Simulation summary

Ag2Ba2CeSe5 [C2/m]
functional: HSE06
calculated smallest direct band-gap energy E_g,dir: 1.48 eV
calculated energy gap including spin-orbit interaction: 1.09 eV
calculated smallest direct gap including spin–orbit coupling (SOC): 1.35 eV

Cu2GeMnS4 [I-42m]
functional: r2SCAN
nearest-neighbour Ge–S distance: 2.25 Å
nearest-neighbour Cu–S distance: 2.29 Å
nearest-neighbour Mn–S distance: 2.42 Å

AlCdCl6Na [P312]
functional: r2SCAN+rVV10
Cd 4d orbital occupancy per atom: 10
centroid of the occupied Cd 4d PDOS (E_VBM = 0): -6.42 eV
Al 3p orbital occupancy per atom: 1.5
Cl 3p orbital occupancy per atom: 5.6
centroid of the occupied Cl 3p PDOS (E_VBM = 0): -1.53 eV

SrMg2PtGe [I4mm]
functional: r2SCAN
nearest-neighbour Pt–Ge distance: 2.48 Å
nearest-neighbour Mg–Pt distance: 2.70 Å
nearest-neighbour Sr–Ge distance: 3.35 Å

copper indium sulfide [P3m1]
functional: r2SCAN
solar absorptance α_s (opaque): 75 %
visible light transmittance of a 10 nm film: 57 %
hyperbolic bandwidth: 0.00 eV
interband ε_2 averaged over 800–2500 nm: 2.4

GdOsRhSi2 [I-4m2]
functional: r2SCAN
V/N: 17 Å^3/atom

Al3Cu2Mg9Si7 [P-6]
functional: r2SCAN
orbital-resolved DOS at E_F for Cu 3d (eV⁻¹ per Cu atom): 0.050
orbital-resolved DOS at E_F for Al 3p (eV⁻¹ per Al atom): 0.072
orbital-resolved DOS at E_F for Si 3p (eV⁻¹ per Si atom): 0.29

In2PdRh2Sc5 [P4/mbm]
functional: r2SCAN
Sc 3d orbital occupancy per atom: 1.8
occupied Sc 3d band center relative to the Fermi level: -2.09 eV
Rh 4d orbital occupancy per atom: 8.4
occupied Rh 4d band center relative to the Fermi level: -2.88 eV
Pd 4d orbital occupancy per atom: 9.3
occupied Pd 4d band center relative to the Fermi level: -3.66 eV

AcBi2Rb3Se6 [C2/m]
functional: r2SCAN+rVV10
Bader volume averaged over Rb sites: 28.9 Å³
Bader volume averaged over Bi sites: 24.4 Å³
Bader volume averaged over Ac sites: 26.0 Å³
Bader volume averaged over Se sites: 39.1 Å³

MnNiO6Ta [P42nm]
functional: r2SCAN+U
resistivity × MFP, worst axis: 668 ×10⁻¹⁶ Ω m²
transport spin polarisation: 86 %

Ge4MoTi [C2/m]
functional: r2SCAN
Bader volume averaged over Ti sites: 10.4 Å³
Bader volume averaged over Mo sites: 15.5 Å³
Bader volume averaged over Ge sites: 16.7 Å³

Ni2MnGa [C2/m]
functional: r2SCAN
Bader volume averaged over Ni sites: 12.5 Å³
Bader volume averaged over Mn sites: 10.6 Å³
Bader volume averaged over Ga sites: 12.3 Å³